When Y4Pd3Si (Pmm2) is calculated with DFT-r2SCAN, the unscreened Drude plasma energy is 3.19 eV, the lowest bare plasma energy over all polarisations is 1.86 eV, the lowest bulk plasmon energy is 12.82 eV, the plasmonic figure of merit −ε′/ε″ at 633 nm is 0.18, the percentage of solar radiation absorbed by an opaque slab is 44 % and the daylight transmittance of a 10 nm film is 32 %.

We ran DFT-r2SCAN on the Y-Ir-Ga compound Y3IrGa5 (P-62m, no. 189) and found that its unscreened Drude plasma energy is 3.11 eV, its lowest bare plasma energy over all polarisations is 2.97 eV, its lowest bulk plasmon energy is 14.48 eV, its percentage of solar radiation absorbed by an opaque slab is 49 %, its daylight transmittance of a 10 nm film is 19 % and its width of the hyperbolic frequency range is 0.00 eV.

When the Y-Pd-Ag compound Y3Pd2Ag (Cmmm, no. 65) is calculated with DFT-r2SCAN, the unscreened Drude plasma energy is 5.67 eV, the lowest bare plasma energy over all polarisations is 5.23 eV, the lowest bulk plasmon energy is 10.91 eV, the plasmonic figure of merit −ε′/ε″ at 633 nm is 0.54, the percentage of solar radiation absorbed by an opaque slab is 39 % and the daylight transmittance of a 10 nm film is 50 %.

When the Ba-Pd-Au-In compound Ba2PdAu3In4 (P-4m2, no. 115) is calculated with DFT-r2SCAN, the unscreened Drude plasma energy is 4.26 eV, the lowest bare plasma energy over all polarisations is 3.47 eV, the lowest bulk plasmon energy is 9.85 eV, the plasmonic figure of merit −ε′/ε″ at 633 nm is 0.96, the percentage of solar radiation absorbed by an opaque slab is 34 % and the daylight transmittance of a 10 nm film is 35 %.

When Nb2FePt (P4/mmm) is calculated with DFT-r2SCAN, the unscreened Drude plasma energy is 5.27 eV, the lowest bare plasma energy over all polarisations is 4.43 eV, the lowest bulk plasmon energy is 11.86 eV, the plasmonic figure of merit −ε′/ε″ at 633 nm is 0.12, the percentage of solar radiation absorbed by an opaque slab is 36 % and the daylight transmittance of a 10 nm film is 18 %.

When the Ba-Pt-In-Sn compound Ba3PtIn3Sn2 (P-62m, no. 189) is calculated with DFT-r2SCAN, the unscreened Drude plasma energy is 2.71 eV, the lowest bare plasma energy over all polarisations is 2.46 eV, the lowest bulk plasmon energy is 10.71 eV, the plasmonic figure of merit −ε′/ε″ at 633 nm is 0.18, the percentage of solar radiation absorbed by an opaque slab is 45 % and the daylight transmittance of a 10 nm film is 27 %.

We ran DFT-r2SCAN on the Zr-Rh-Pt-Zn compound Zr3Rh2PtZn3 (P-62m, no. 189) and found that its unscreened Drude plasma energy is 3.42 eV, its lowest bare plasma energy over all polarisations is 2.80 eV, its lowest bulk plasmon energy is 13.33 eV, its percentage of solar radiation absorbed by an opaque slab is 40 %, its daylight transmittance of a 10 nm film is 20 % and its width of the hyperbolic frequency range is 0.00 eV.

We ran DFT-r2SCAN on the V-Fe-Sn compound VFe6Sn (P4/mmm, no. 123) and found that its unscreened Drude plasma energy is 4.30 eV, its lowest bare plasma energy over all polarisations is 3.40 eV, its lowest bulk plasmon energy is 15.47 eV, its percentage of solar radiation absorbed by an opaque slab is 40 %, its daylight transmittance of a 10 nm film is 19 % and its width of the hyperbolic frequency range is 0.00 eV.

We ran DFT-r2SCAN on the zirconium niobium tin carbide Zr3NbSn2C2 (P3m1, no. 156) and found that its unscreened Drude plasma energy is 4.43 eV, its lowest bare plasma energy over all polarisations is 3.01 eV, its lowest bulk plasmon energy is 17.41 eV, its percentage of solar radiation absorbed by an opaque slab is 46 %, its daylight transmittance of a 10 nm film is 27 % and its width of the hyperbolic frequency range is 0.00 eV.

When the Mg-Pd compound Mg2Pd5 (C2/c, no. 15) is calculated with DFT-r2SCAN, the unscreened Drude plasma energy is 4.12 eV, the lowest bare plasma energy over all polarisations is 3.71 eV, the plasmonic figure of merit −ε′/ε″ at 633 nm is 0.37, the percentage of solar radiation absorbed by an opaque slab is 36 %, the daylight transmittance of a 10 nm film is 25 % and the width of the hyperbolic frequency range is 0.00 eV.

When the Nb-Au-Al compound Nb2AuAl3 (P6_3/mmc, no. 194) is calculated with DFT-r2SCAN, the unscreened Drude plasma energy is 2.53 eV, the lowest bare plasma energy over all polarisations is 1.92 eV, the lowest bulk plasmon energy is 19.30 eV, the percentage of solar radiation absorbed by an opaque slab is 45 %, the daylight transmittance of a 10 nm film is 18 % and the width of the hyperbolic frequency range is 0.00 eV.

When the scandium rhodium antimonide ScRhSb2 (P-3m1, no. 164) is calculated with DFT-r2SCAN, the unscreened Drude plasma energy is 3.27 eV, the lowest bulk plasmon energy is 16.59 eV, the percentage of solar radiation absorbed by an opaque slab is 50 %, the daylight transmittance of a 10 nm film is 24 %, the width of the hyperbolic frequency range is 0.00 eV and the ⟨ε_2^inter⟩ (800–2500 nm) is 21.

We ran DFT-r2SCAN on the rhodium boride Rh2B (Fdd2, no. 43) and found that its unscreened Drude plasma energy is 3.18 eV, its lowest bare plasma energy over all polarisations is 2.86 eV, its lowest bulk plasmon energy is 23.83 eV, its plasmonic figure of merit −ε′/ε″ at 633 nm is 0.32, its percentage of solar radiation absorbed by an opaque slab is 37 % and its daylight transmittance of a 10 nm film is 23 %.

We ran DFT-r2SCAN on the Ti-Sn compound Ti2Sn (P6_3/mmc, no. 194) and found that its unscreened Drude plasma energy is 1.64 eV, its lowest bare plasma energy over all polarisations is 1.21 eV, its lowest bulk plasmon energy is 17.13 eV, its percentage of solar radiation absorbed by an opaque slab is 45 %, its daylight transmittance of a 10 nm film is 24 % and its width of the hyperbolic frequency range is 0.00 eV.

When the Sc-Ni-Al compound Sc12Ni5Al (Immm, no. 71) is calculated with DFT-r2SCAN, the unscreened Drude plasma energy is 1.82 eV, the lowest bare plasma energy over all polarisations is 1.47 eV, the lowest bulk plasmon energy is 13.27 eV, the plasmonic figure of merit −ε′/ε″ at 633 nm is 0.19, the percentage of solar radiation absorbed by an opaque slab is 42 % and the daylight transmittance of a 10 nm film is 28 %.

We ran DFT-r2SCAN on ordered VW0.2Mo0.8 (P4/mmm, no. 123) and found that its unscreened Drude plasma energy is 7.48 eV, its lowest bare plasma energy over all polarisations is 7.04 eV, its lowest bulk plasmon energy is 11.33 eV, its plasmonic figure of merit −ε′/ε″ at 633 nm is 0.02, its percentage of solar radiation absorbed by an opaque slab is 33 % and its daylight transmittance of a 10 nm film is 15 %.

When ScHfPd4 (C2/m) is calculated with DFT-r2SCAN, the unscreened Drude plasma energy is 4.10 eV, the lowest bare plasma energy over all polarisations is 3.92 eV, the lowest bulk plasmon energy is 10.49 eV, the percentage of solar radiation absorbed by an opaque slab is 48 %, the daylight transmittance of a 10 nm film is 41 % and the width of the hyperbolic frequency range is 0.00 eV.

We ran DFT-r2SCAN on the Ir-Cu-Zn compound Ir2Cu2Zn5 (P-1, no. 2) and found that its unscreened Drude plasma energy is 4.90 eV, its lowest bare plasma energy over all polarisations is 3.60 eV, its lowest bulk plasmon energy is 16.11 eV, its plasmonic figure of merit −ε′/ε″ at 633 nm is 0.03, its percentage of solar radiation absorbed by an opaque slab is 40 % and its daylight transmittance of a 10 nm film is 21 %.

When the samarium manganese oxide SmMn7O12 (Im-3, no. 204) is calculated with r²SCAN+U, the unscreened Drude plasma energy is 2.53 eV, the percentage of solar radiation absorbed by an opaque slab is 68 %, the daylight transmittance of a 10 nm film is 83 % and the ⟨ε_2^inter⟩ (800–2500 nm) is 9.5.

When Er2RhSi3 (P63/mmc) is calculated with DFT-r2SCAN, the unscreened Drude plasma energy is 2.92 eV, the lowest bare plasma energy over all polarisations is 2.84 eV, the lowest bulk plasmon energy is 16.74 eV, the percentage of solar radiation absorbed by an opaque slab is 48 %, the daylight transmittance of a 10 nm film is 24 % and the width of the hyperbolic frequency range is 0.00 eV.

We ran DFT-r2SCAN on the Zr-Ag-Zn compound Zr2AgZn (P4/mmm, no. 123) and found that its unscreened Drude plasma energy is 4.85 eV, its lowest bare plasma energy over all polarisations is 4.08 eV, its lowest bulk plasmon energy is 13.51 eV, its plasmonic figure of merit −ε′/ε″ at 633 nm is 0.28, its percentage of solar radiation absorbed by an opaque slab is 39 % and its daylight transmittance of a 10 nm film is 30 %.

When the W-Pt-Ag compound WPt2Ag (P4/mmm, no. 123) is calculated with DFT-r2SCAN, the unscreened Drude plasma energy is 5.85 eV, the lowest bare plasma energy over all polarisations is 5.78 eV, the plasmonic figure of merit −ε′/ε″ at 633 nm is 0.31, the percentage of solar radiation absorbed by an opaque slab is 34 %, the daylight transmittance of a 10 nm film is 20 % and the width of the hyperbolic frequency range is 0.00 eV.

When the Sr-Pt-Zn compound SrPtZn6 (P4/mmm, no. 123) is calculated with DFT-r2SCAN, the unscreened Drude plasma energy is 5.73 eV, the lowest bare plasma energy over all polarisations is 5.04 eV, the lowest bulk plasmon energy is 11.40 eV, the plasmonic figure of merit −ε′/ε″ at 633 nm is 1.3, the percentage of solar radiation absorbed by an opaque slab is 25 % and the daylight transmittance of a 10 nm film is 31 %.

We ran DFT-r2SCAN on the Ba-Ag-Au-Zn compound BaAg2AuZn (Imm2, no. 44) and found that its unscreened Drude plasma energy is 4.86 eV, its lowest bare plasma energy over all polarisations is 4.46 eV, its lowest bulk plasmon energy is 7.62 eV, its plasmonic figure of merit −ε′/ε″ at 633 nm is 0.78, its percentage of solar radiation absorbed by an opaque slab is 33 % and its daylight transmittance of a 10 nm film is 34 %.

We ran DFT-r2SCAN on the Th-Ni-Sn compound Th3Ni3Sn4 (I-43d, no. 220) and found that its unscreened Drude plasma energy is 1.48 eV, its lowest bulk plasmon energy is 14.46 eV, its percentage of solar radiation absorbed by an opaque slab is 47 %, its daylight transmittance of a 10 nm film is 19 % and its ⟨ε_2^inter⟩ (800–2500 nm) is 35.

When the Sr-Ir-In-Ga compound SrIrInGa (R3m, no. 160) is calculated with DFT-r2SCAN, the unscreened Drude plasma energy is 3.92 eV, the lowest bare plasma energy over all polarisations is 2.08 eV, the lowest bulk plasmon energy is 12.45 eV, the plasmonic figure of merit −ε′/ε″ at 633 nm is 0.52, the percentage of solar radiation absorbed by an opaque slab is 41 % and the daylight transmittance of a 10 nm film is 36 %.

When the copper titanium niobium telluride Cu6TiNbTe8 (P-4m2, no. 115) is calculated with r²SCAN+rVV10, the unscreened Drude plasma energy is 1.69 eV, the lowest bulk plasmon energy is 15.76 eV, the percentage of solar radiation absorbed by an opaque slab is 66 %, the daylight transmittance of a 10 nm film is 30 %, the width of the hyperbolic frequency range is 0.00 eV and the ⟨ε_2^inter⟩ (800–2500 nm) is 1.3.

We ran DFT-r2SCAN on TbTiGe (P4/nmm) and found that its unscreened Drude plasma energy is 2.79 eV, its lowest bare plasma energy over all polarisations is 1.78 eV, its lowest bulk plasmon energy is 15.60 eV, its percentage of solar radiation absorbed by an opaque slab is 53 %, its daylight transmittance of a 10 nm film is 26 % and its width of the hyperbolic frequency range is 0.00 eV.

We ran DFT-r2SCAN on Mg3CuGa2 (Ibam) and found that its unscreened Drude plasma energy is 6.03 eV, its lowest bare plasma energy over all polarisations is 4.30 eV, its lowest bulk plasmon energy is 12.97 eV, its plasmonic figure of merit −ε′/ε″ at 633 nm is 0.22, its percentage of solar radiation absorbed by an opaque slab is 27 % and its daylight transmittance of a 10 nm film is 11 %.

We ran DFT-r2SCAN on Sc3Ir2Ga3 (P-62m) and found that its unscreened Drude plasma energy is 4.16 eV, its lowest bare plasma energy over all polarisations is 3.53 eV, its lowest bulk plasmon energy is 14.66 eV, its plasmonic figure of merit −ε′/ε″ at 633 nm is 0.48, its percentage of solar radiation absorbed by an opaque slab is 33 % and its daylight transmittance of a 10 nm film is 28 %.

We ran DFT-r2SCAN on the Fe-Co compound FeCo (P4mm, no. 99) and found that its unscreened Drude plasma energy is 6.71 eV, its lowest bare plasma energy over all polarisations is 6.56 eV, its lowest bulk plasmon energy is 6.85 eV, its plasmonic figure of merit −ε′/ε″ at 633 nm is 0.15, its percentage of solar radiation absorbed by an opaque slab is 37 % and its daylight transmittance of a 10 nm film is 27 %.

When the Ba-Au compound Ba3Au2 (P-3m1, no. 164) is calculated with DFT-r2SCAN, the unscreened Drude plasma energy is 3.25 eV, the lowest bare plasma energy over all polarisations is 3.16 eV, the lowest bulk plasmon energy is 8.75 eV, the plasmonic figure of merit −ε′/ε″ at 633 nm is 0.89, the percentage of solar radiation absorbed by an opaque slab is 44 % and the daylight transmittance of a 10 nm film is 59 %.